Simulation summary

When Ba$_2$MgH$_6$ (P$\bar{3}$m1, no. 164) is calculated with LDA, the onset of strong absorption (10 per μm) is 3.401 eV, the reflectance at 589 nm is 18.61 %, the refractive index at 589 nm is 2.517, the extinction coefficient at 589 nm is 0.000, the refractive index at 193 nm is 1.693 and the extinction coefficient at 193 nm is 1.618.
We ran r²SCAN on an Al substitutional on Zn (site 3 of 3) in ScZn$_3$InO$_6$ (R3m, no. 160) (1 in 9) and found that its substitution energy is -2.6 eV.
We ran r²SCAN on a Ge substitutional on Si (5-fold site) in Ba$_2$Au$_4$AgSi$_3$ (C222, no. 21) (1 in 9) and found that its density of states within about 0.4 eV of the Fermi level is 0.369 states/eV per atom.
We ran r2SCAN+D3(BJ) on a neutral Ta vacancy in TaWS$_4$ (R3m, no. 160) (24-atom cell, from the pure elements) and found that its defect formation energy is 5.8 eV.
We ran r²SCAN on neutral interstitial Ge in Sn$_2$GeSi (Ama2, no. 40) (32-atom cell, from the pure elements) and found that its defect formation energy is 2.1 eV.
When a Pt substitutional on Ag in SrAgCrSe$_3$ (P2$_1$/m, no. 11) (1 in 4) is calculated with GGA-PBEsol, the net spin moment of the cell is 11.06 μB and the largest spin moment on one atom is 2.898 μB.
When a Te substitutional on P (site 5 of 5) in In$_5$GaP$_5$As (Cm, no. 8) (1 in 15) is calculated with MACE-MPA-0 (machine-learned potential), the substitution energy is 0.1 eV.
We ran HSE on Ca$_2$IrAgC (P4/mmm, no. 123) and found that its density of states within about 0.4 eV of the Fermi level is 0.287 states/eV per atom.
We ran PBEsol+D3(BJ) on a neutral Zn vacancy (site 3 of 3) in MgZnSe$_2$ (P3m1, no. 156) (36-atom cell, from the pure elements) (remark: doubtful: it includes the strain energy of another functional's geometry) and found that its defect formation energy is 3.7 eV.
We ran HSEsol on a slab model of the (100) surface of CoCu$_2$Al$_4$ (about 12 Å thick (on the ordered crystal's own axes), with Mg for the outermost Al) and found that its computed band gap is 0.0 eV.
When the (110) surface of Pd2AuZn (Fm-3m) (4.4 Å film) is calculated with HSE (remark: doubtful: it includes the strain energy of another functional's geometry), the surface energy is 1.1 J/m2.
We ran LDA on Mg$_2$NiAg (110) (P4/mmm, no. 123) (15.2 Å film) and found that its computed band gap is 0.0 eV.
We ran r²SCAN on a neutral Mo-on-W antisite in WMoRh2 (I4/mmm) (32-atom cell, from the pure elements) and found that its defect formation energy is 0.0 eV.
When Hf$_2$CoN$_2$ (001) (I4/mmm, no. 139) (5.8 Å film) is calculated with LDA (remark: doubtful: it includes the strain energy of another functional's geometry), the surface energy is 2.0 J/m2.
We ran HSE on the (010) surface of Cu2CdGeSTe3 (Cm) (4.2 Å film) and found that its computed smallest direct gap is 2.010 eV.
When Mg$_2$LaPd (Cmcm, no. 63) is calculated with r²SCAN, the density of states within about 0.4 eV of the Fermi level is 0.548 states/eV per atom, the shear modulus (Hill average) is 24.99 GPa, the Young's modulus (Hill average) is 65.31 GPa, the Poisson's ratio (Hill average) is 0.307, the longitudinal speed of sound in a polycrystal is 4.180 km/s and the transverse speed of sound in a polycrystal is 2.207 km/s.